[HSE06 hybrid DFT] MgO (#225), C_O, charge +2, spin 1, about C2v symmetry, nucleus: O with 1 C at 1.39 Å and 4 Mg at 1.96 to 2.38 Å, 1.39 Å from the atom with the most spin (remark: this charge is never the stable one): ¹⁷O HFC principal value Aii (lowest in magnitude) = 8.51 MHz, intermediate-magnitude principal value of the ¹⁷O hyperfine tensor = -24.4 MHz, oxygen-17 hyperfine interaction tensor eigenvalue farthest from zero = -25.8 MHz, core-polarisation term of the isotropic ¹⁷O HFCC = 17.5 MHz
[ωB97M-V//ωB97X-D3(BJ)] electron-impact ion-pair formation from gas-phase Ru(O)H2 giving Ru(O)H⁺ and H⁻ (remark: not checked against measurements; a ground state's spin is unsure): thermochemical threshold at 0 K = 11.01 eV
[harmonic transition-state theory on RPBE//rev-vdW-DF2] Cl–Si bond scission of SiCl* to Cl* + Si* over Rh(111): log10 of the forward rate coefficient in s⁻¹ at 200 °C = 1.5, log10 of the forward rate coefficient in s⁻¹ at 300 °C = 3.4, log10 of the forward rate coefficient in s⁻¹ at 400 °C = 4.8, log10 of the reverse rate coefficient in s⁻¹ per surface site at 300 °C, for unit coverages of the reacting species = 8.2
[r2SCAN meta-GGA] O_i in amorphous InGaZnO4 with a low mass density of 5.53 g/cm³, at a site where it rests at charge 0 as a peroxide ion, with O bonded to Zn at 1.89 Å, In at 2.10 Å, and O bonded to Ga at 1.88 Å, Zn at 2.13 Å (remark: a learned potential made the glass; not checked against measurements, and a related check on crystals missed; one site in one model; includes a lasting rearrangement of the glass): transition level (0/2-) above Ev = 0.53 eV
[ωB97M-V//ωB97X-D3(BJ)] gaseous SiOI, name: iodooxosilicon: change in cation energy upon geometry optimization from the neutral structure = -0.84 eV, energy of the optimised anion relative to the vertically formed anion = -0.63 eV
[r2SCAN meta-GGA] wurtzite GaN with Li on 2.08% of the cation sites and Si on 4.17% of the cation sites, stress-free, one quasi-random Ga45Si2LiN48 cell (remark: not checked against measurements): static dielectric constant in the c-plane, strain-clamped = 9.66, static dielectric tensor component ε33 at fixed strain = 10.72
[r²SCAN+rVV10] CaSnO3 in its perovskite form, stress-free, space group Pnma (remark: not checked against measurements): shortest pseudocubic lattice constant = 3.936 Å, middle pseudocubic lattice constant = 3.949 Å, longest pseudocubic lattice constant = 3.949 Å, volume per f.u. = 61.37 Å3, maximum atomic displacement from ideal positions = 0.62 angstrom
[r2SCAN meta-GGA] Ru2Al3 (I4/mmm), Ru on Al's site, site of multiplicity 4 and symmetry 4mm: ΔV_rel, 125-site supercell = 1.1 Å3, Bader net charge of the ruthenium atom in the antisite defect = -1.27 e, μ(Ru) of the antisite atom = 1.05 μ_B
[ωB97M-V//ωB97X-D3(BJ)] the gas-phase dissociation TiCl(NH2)2⁺ → Ti(NH2)2⁺ + Cl (remark: not checked against measurements): dissociation energy at 0 K = 3.99 eV
[transition-state theory with Eckart tunneling on PW6B95-D3(BJ)//ωB97X-D3(BJ) (ωB97X-V for some structures)] the gas-phase oxidative addition Ru(PhEt) + NH3 → RuH(PhEt)(NH2), PhEt: ethylbenzene (remark: the same calculation in ωB97M-V missed its lab check on rates; needs a change of spin, so may be far slower; may be far slower at low pressure): log10 of the HPL rate coefficient (cm³ molecule⁻¹ s⁻¹) on the triplet PES at 100 °C = -15.2, log10 of the HPL rate coefficient (cm³ molecule⁻¹ s⁻¹) on the triplet PES at 200 °C = -14.8, log10 of the HPL rate coefficient (cm³ molecule⁻¹ s⁻¹) on the triplet PES at 300 °C = -14.5, log10 of the HPL rate coefficient (cm³ molecule⁻¹ s⁻¹) on the triplet PES at 400 °C = -14.2
[optB88-vdW//rev-vdW-DF2] CCN_ads → C2_ads + N_ads on silicon-terminated tetragonal WSi2(112) (remark: not checked against measurements): ΔE_rxn (species adsorbed separately) = 0.30 eV
[ωB97M-V/SMD//B3LYP-D4 with no outer waters] aqueous [SeO2(OH)2], tetrahedral, singlet: E(HOMO) = -11.801 eV, lowest unoccupied molecular orbital (LUMO) energy (state may be diffuse) = 0.148 eV, continuum solvation free energy ΔG_solv = -98.6 kJ/mol, dipole moment = 6.84 D
[transition-state theory on CCSD(T)//PBE0-D3(BJ)] gas-phase reaction GaH2I → GaH + HI (remark: not checked against measurements): log10 of the HPL rate constant k∞ in s⁻¹ at 200 °C = -7.8, log10 of the HPL rate constant k∞ in s⁻¹ at 300 °C = -4.0, log10 of the HPL rate constant k∞ in s⁻¹ at 400 °C = -1.3
[PBE0-D3(BJ)] gas-phase reaction In(acac)3 + H2O → In(OH)(acac)2 + Hacac, acac: acetylacetonato (remark: not checked against measurements): enthalpy of reaction at 298 K = 74.8 kJ/mol, reaction entropy at a temperature of 298 K and a pressure of 1 bar = 65 J/(mol K)
[r2SCAN meta-GGA] BN (#216), Ti solute atom at an B lattice site, coherent TB on (111),, a rotation twin, charge +1 (remark: not checked against measurements): dopant segregation energy at the site closest to the fault plane, taken from the side of the polar fault with the lower dopant energy, negative values meaning segregation is favored = -0.057 eV, minimum segregation energy over sites near the planar fault, for the side of the polar fault on which the defect has the lower energy, negative if bound to the fault = -0.394 eV
[transition-state theory on r²SCAN+rVV10] bare Mo(110), reaction MoOCl4 → MoOCl3* + Cl* at a full inhibitor layer of ethanol (bound by EtOH → C2H5O* + ½ H2; 5.9 per nm²), less one molecule per cell,, 1.54 nm² cell, gas at 10 Pa (remark: not checked against measurements; an upper limit; other bonds change too; the adsorbed precursor is ionized, so this holds only at about one per cell; the inhibitors move aside, over an unknown barrier; the reference layer relaxed to a lower form; with estimated vibrations): log10 of the net rate per site in s⁻¹ at 250 °C, for this reaction in the absence of competing ones = 4.2, log10 of the net rate per site in s⁻¹ at 400 °C, for this reaction in the absence of competing ones = 4.1, log10 of the net rate per site in s⁻¹ at 550 °C, for this reaction in the absence of competing ones = 4.1